Task: estimate the r2SCAN result for an O atom (bonded to 3 In and 1 Ga; 3.35 Å from the defect) at an O vacancy (charge 0; the missing O was bonded to 2 In and 1 Zn; nearest metals In at 1.7 Å, Zn at 1.8 Å, In at 1.9 Å, In at 3.3 Å and Zn at 3.3 Å) in amorphous In-Ga-Zn oxide (In:Ga:Zn = 3:1:1) (remark: such values missed their lab check; a learned potential made the glass; it may ionize in a larger cell; includes a lasting rearrangement of the glass; the sign means little, as η is near 1).
Answer: ¹⁷O quadrupole coupling C_Q (eQV_zz/h) -0.80 MHz and quadrupole asymmetry parameter η 0.93

Q: What does CCSD(T)//ωB97X-D3(BJ) give for gaseous GeH3I (name: iodogermane) (remark: not checked against measurements; probably a little low, as the bonds to iodine come out too short)?
A: The VDE (anion) is 1.99 eV.

Task: estimate the DLPNO-CCSD(T)/CBS//B3LYP-D4 plus ωB97M-V/SMD solvation result for the aqueous cleavage of the Si-C bond of Si(OH)3-CH3 (a cluster model of a low-k organosilicate) by water (3 further explicit waters, in pure water, associative path) (remark: this method missed its lab check; in ωB97M-V/SMD it lies below a neighboring minimum, so is no barrier from that side).
Answer: Gibbs free energy of the first transition state (Si-O bond formation and 2 H transfers) relative to the separated reactants at 25 °C 121.6 kJ mol⁻¹

Q: What does rev-vdW-DF2 give for an ordered monolayer of the phosphonic acid C12H11O3P (R-PO(OH)2 → RPO3H* + ½ H2, R = biphenyl-4-yl) on bare W(110) (3.54 molecules per nm², 1 per cell)?
A: The mean number of adsorbate–substrate bonds is 2 per molecule and the mean d(O_mol–W_surf) is 2.13 Å.

Task: estimate the PBEsol result for oxygen impurity at the CSL Σ3 (112)[1-10] symmetric tilt boundary in face-centred cubic aluminum (one segregated atom for every 0.78 nm² of boundary) (remark: the same calculation in r2SCAN missed its lab check).
Answer: energy change on moving the solute from an interstitial site in bulk Al to the most stable segregation site -0.12 eV

Q: What does harmonic transition-state theory on RPBE//rev-vdW-DF2 give for the surface reaction Al(CH3CH(CH2)CH3)3F(ads) → Al(CH3CH(CH2)CH3)2F(ads) + CH3CH(CH2)CH3(ads) on RhAl(110) with mixed Al/Rh termination?
A: The log₁₀ of the forward rate constant kf (s⁻¹) at 200 °C is 6.2, the log₁₀ of the forward rate constant kf (s⁻¹) at 300 °C is 7.5, the log₁₀ of the forward rate constant kf (s⁻¹) at 400 °C is 8.4 and the lg(k_rev/s⁻¹) at 300 °C, site-normalised, unit coverages is 1.1.

Task: estimate the r2SCAN+rVV10 result for a B atom (in B2H5; bonded to 3 H and B, and to O of the surface) of the adsorbed product of the step O-H* + B2H6 → O-B2H5* + H2 on α-cristobalite SiO2(101) with 4.9 single silanols per nm² (coverage 0.61 per nm²) (remark: the product may have lower forms).
Answer: minimum B–H bond length 1.19 Å, distance from B to its farthest bonded H neighbor 1.38 Å, bond distance R(B–B) 1.77 Å, adsorbate–surface B–O bond length 1.37 Å and height along the surface normal, measured from the adsorbate-free slab's topmost heavy atom 0.9 Å

Task: estimate the HSE06 on r2SCAN+rVV10 geometries result for layered hexagonal (held flat) Al0.67Sc0.33N with La on 16.7% of the cation sites (clamped to the wurtzite phase's (0001) plane at 0% biaxial strain, one quasi-random Al24Sc16La8N48 cell) (remark: not checked against measurements).
Answer: total energy difference with respect to the wurtzite-phase film 255.2 meV per formula unit

Task: estimate the r2SCAN+rVV10//rev-vdW-DF2 result for O2 adsorbed on Ru(0001) precovered with 2.9 C2H5 per nm² (1.02 nm² cell) (remark: the same calculation in rev-vdW-DF2 missed its lab check on clean surfaces; an adsorbed state may be short-lived; it may split as it lands; the search may have missed a lower arrangement of the layer).
Answer: E_ads (negative if bound) -2.19 eV

Q: What does LAK give for RhSn4 (I41/acd) (r2SCAN structure)?
A: The ρ₀λ product along a (constant mean free path approximation) is 20.3 ×10⁻¹⁶ Ω m², the ρλ along the c axis at constant λ is 33.2 ×10⁻¹⁶ Ω m² and the product of bulk resistivity and electron mean free path ρ0λ (constant λ, conductivity averaged over directions) is 23.3 ×10⁻¹⁶ Ω m².

Task: estimate the PBEsol on r2SCAN geometries result for Al-for-Ru substitution in amorphous Ru70Ta30 (averaged over the different sites) (remark: the same calculation in r2SCAN missed its lab check; a learned potential made the glass; sites were chosen for an easy hop of the host's atom).
Answer: Q − Q_self for the vacancy hop, with Ru as the self-diffusing atom (barrier difference less binding) -0.42 eV

Q: What does LDA give for tetragonal (P42/nmc) HfO2 with Sc on 6.25% of the cation sites and compensating vacancies on 1.56% of the O sites (clamped to the polar phase's (001) plane at 0% biaxial strain, in its own lowest orientation, one quasi-random Hf30Sc2O63 cell) (remark: not checked against measurements; the tetragonal cell is distorted, and is tetragonal only on average)?
A: The pseudocubic lattice parameter, shortest axis is 4.977 Å, the median of the three pseudocubic lattice parameters is 5.026 Å and the max(apc, bpc, cpc) is 5.174 Å.

Task: estimate the HISS result for an O vacancy defect (VO) in bixbyite In2O3 (#206) (spin magnetic moments of 0 and 1 μB in charge states +2 and +1, respectively) (remark: this method missed its lab check).
Answer: trap level Et − Ev (+2/+1) 3.23 eV and trap depth Ec − Et (+2/+1) 0.32 eV

Q: What does LDA + Kubo-Greenwood on PBEsol geometries give for aluminum atoms randomly occupying tantalum lattice sites in TaN (#187) (mean over directions with stationary atoms, defect-to-lattice-site ratio 5.9:100, or 12% of the tantalum positions) (remark: not checked against measurements; unreliable and perhaps mostly an artifact, as the method gives even the perfect crystal a sizable resistivity; the host has few or slow carriers, so it may be off severalfold)?
A: The electrical resistivity in the T → 0 limit is 407 μΩ·cm and the residual resistivity per unit defect concentration is 69 μΩ cm per % of sites.

Task: estimate the r2SCAN with HSE06 band edges result for Ge substituting for Zr (GeZr) in ZrO2 (#29).
Answer: lowest stable defect charge state -2 e

Task: estimate the PBEsol + Boltzmann transport with a constant relaxation time result for Y2CoGa8 (#123) (relaxed using the r2SCAN functional) (remark: the same calculation in r2SCAN missed its lab check on Hall coefficients for a constant mean free path; so anisotropic that a polycrystal's value can lie far from the mean).
Answer: weak-field ordinary Hall coefficient at 295 K with the magnetic field along the a axis -1.90 ×10⁻¹⁰ m³/C, low-field ordinary Hall coefficient RH at 295 K for B ∥ c -3.34 ×10⁻¹⁰ m³/C and 295 K ordinary Hall coeff. (low field, avg. over directions, − for electrons, + for holes) -2.38 ×10⁻¹⁰ m³/C